First-principles data

When a polar o-phase (Pca21) Hf0.5Zr0.5O2 (100) film with 6 layers of metal ions and vacuum on both sides (polar axis c, Hf and Zr in alternate planes, at +3% biaxial strain, bare) is calculated with r²SCAN+rVV10 (remark: not checked against measurements; it may have no barrier to the lower form; only metastable; the k-mesh can miss a band edge), the ionization energy I at the face with positive polarization charge is 7.47 eV, the ionization energy of the negative polar surface is 6.99 eV, the electron affinity of the positive polar surface is 3.94 eV, the electron affinity χ of the negatively poled surface is 3.45 eV and the calculated bandgap (counting any surface states) is 3.5 eV. We ran r²SCAN+rVV10 on an M-phase (P21/c) ZrO2 (010) film with 6 layers of metal ions and vacuum on both sides (at -3% biaxial strain, bare) (remark: the same calculation in HSE06 missed its lab check; the k-mesh can miss a band edge) and found that its ionisation energy from the bulk band edge (mean of both faces) is 8.27 eV. We ran HSE06 on r²SCAN+rVV10 geometries on a polar o-phase (Pca21) HfO2 (010) film with 2 layers of metal ions and vacuum on both sides (polar axis c, with 2 H2O taken up on each face per 26 Å² cell) (remark: this method missed its lab check; sensitive to the arrangement of H; the k-mesh can miss a band edge) and found that its ionisation energy from the bulk band edge (mean of both faces) is 7.81 eV.